Simulation summary

According to r²SCAN, the (112) face of YRu2B2C in I4/mmm, No. 139 has an electron work function of 4.17 eV.